Computed values

Within r2SCAN meta-GGA, the (100) surface of SiSn [C2] (13.2 Å film, hydrogen-capped) is found to have a valence band maximum below the vacuum level of 4.8 eV.
Within r2SCAN meta-GGA, the (001) surface of Ca2NF [Fd-3m] (12.3 Å film) is found to have a valence band maximum below the vacuum level of 3.0 eV.